Computed values

At the r2SCAN level, RbLi5Nb6O12 [#147] shows a rigidity modulus of 75 GPa and a Young's modulus of 183 GPa.
At the r2SCAN level, sodium zinc pyrophosphate [#136] shows a heat of formation of -2.33 eV per atom.
At the rev-vdW-DF2 level, rhombohedral boron monosulfide shows a D_calc of 2.61 g cm⁻³ and an energy above the lowest-energy combination of other phases of -59 meV per atom.
At the HSE06 level, Na7InCl8 [#123] shows a calculated energy gap including spin-orbit interaction of 3.14 eV.
At the RPBE level, Ru4AlGe3 (1 0 0) [#47] (remark: on the second side of (100), nearest to Ru) shows a dissociative adsorption barrier of gas-phase H2 (RPBE) of 0.08 eV.
At the G0W0 from r2SCAN (with r2SCAN's spin-orbit coupling added) level, Sr9Bi4O3 [#107] shows a calculated Eg^dir (G0W0+SOC) of 1.10 eV and a calculated G₀W₀+SOC gap difference Eg(direct) − Eg(fundamental) of 0.01 eV.
At the r2SCAN level, TaRhGe [#216] shows a heat of formation of -0.62 eV per atom.
At the r2SCAN level, CoScTe [#216] shows a D_calc of 7.05 g cm⁻³, an energy above the lowest-energy combination of other phases of 148 meV per atom and a cohesive energy of the solid of 4.45 eV per atom.
At the r2SCAN level, the (0001) surface of Ta3B2C2 [R-3m] shows a surface energy σ of 2.82 J m-2.
At the r2SCAN+rVV10 level, HgF2·H2O [#4] shows a heat of formation of -1.36 eV per atom.
At the r2SCAN+rVV10 level, Mg4TeSe2S [Pmm2] shows a V/N of 26.7 Å³/atom.
At the r2SCAN+rVV10 level, MnZn6In16PbSn8Sb32 [#111] shows a calculated VBM–CBM gap of 0.00 eV.
According to HSEsol, MgAl6Si4C9 [C2/c] has a calculated minimum direct band gap of 2.07 eV, a D_calc of 3.13 g cm⁻³ and an energy above the lowest-energy combination of other phases of 29 meV per atom.
According to r2SCAN+rVV10, K3La4InSe8 [R-3m] has a hydrogenic acceptor binding energy of 21.3 meV, an acceptor Bohr radius of 18.4 Å, an Eb (hydrogenic donor) of 48.7 meV, a hydrogenic donor radius of 8.5 Å and a static relative permittivity εr screening a point charge of 18.8.
According to r2SCAN, ScTi8O6 (1 0 1) [#10] has a surface energy σ of 1.60 J m-2.
According to r2SCAN, Cu2WTe4 [#217] has a V/N of 38.1 Å³/atom.
According to r2SCAN, Ag2TiAl [#99] has a V/N of 16.6 Å³/atom.
At the HSE06 level, AgSnF6 [P-1] shows a calculated minimum direct band gap of 2.98 eV and a calculated energy gap including spin-orbit interaction of 2.87 eV.
According to r2SCAN, Hf3Ge (1 2 1) [#86] has an electron work function of 3.93 eV.
At the r2SCAN level, barium cyanamide (01-12) [#166] shows a surface energy σ of 0.32 J m-2.
According to r2SCAN+rVV10, ZnGaIO6 [#149] has a calculated VBM–CBM gap of 0.49 eV.
According to r2SCAN+rVV10, Rb2GdLuO4 [#10] has a calculated VBM–CBM gap of 3.65 eV.
At the r2SCAN level, Al15WO24 [#155] shows a heat of formation of -3.16 eV per atom.
According to r2SCAN, Sc7O3N4 [#160] has a V/N of 12.7 Å³/atom.
At the r2SCAN+rVV10 level, LiPd4GeSi [#123] shows a net magnetization of 0.00 Bohr magnetons per atom.
At the a learned potential, on slabs that it relaxed and DFT didn't level, Sr3AlHO4 [I4/mcm] (face: (0 0 1)) shows a mean surface energy γ of the equilibrium morphology (slabs relaxed by ML force field, not by DFT) of 1.02 J m-2, a surface area share of the dominant form in the equilibrium morphology (slabs relaxed by ML potential, not DFT) of 61 %, a flatness of the Wulff polyhedron based on surface slabs relaxed only with a machine-learned force field of 1, an equilibrium crystal shape (ECS) elongation from MLFF-relaxed slabs without DFT relaxation of 1.17, an ECS sphericity from MLFF-relaxed slabs without DFT relaxation of 0.91 and a {001} contribution to the surface area of the equilibrium crystal shape (ECS), from slabs optimized with an ML potential rather than DFT of 0.00 %.
At the HSE06 with spin-orbit coupling where it matters, at 300 K level, MgZn2BeTe4 [#121] shows a HSE06 hole DOS mass of 0.72 m₀.
At the r2SCAN+rVV10 level, Sn7Ge24TcTe32 [#160] shows a D_calc of 6.22 g cm⁻³, an energy above the lowest-energy combination of other phases of 70 meV per atom and a cohesive energy of the solid of 3.31 eV per atom.
According to r2SCAN, GdCu2O4 [#15] has a heat of formation of -1.86 eV per atom.
According to r2SCAN, Ni3In2Sb [P-6m2] has a bulk modulus B of 122 GPa.
At the r2SCAN level, PaRu2Ge2 [I4/mmm] shows a largest atom-resolved magnetic moment of 0.72 μ_B, a μ_0M_s of 0.11 T, a Fermi-level spin polarization magnitude of 3 % and a magnetic energy difference ΔE = E_other − EFM (lowest-energy other order) of 14 meV per magnetic atom.
According to r2SCAN, Mn5Ga3Ge2 [#63] (remark: the magnetic order is undecided) has a largest atom-resolved magnetic moment of 3.52 μ_B, a μ_0M_s of 0.00 T, a Fermi-level spin polarization magnitude of 0.00 % and a magnetic energy difference ΔE = E_other − EFM (lowest-energy other order) of -15 meV per magnetic atom.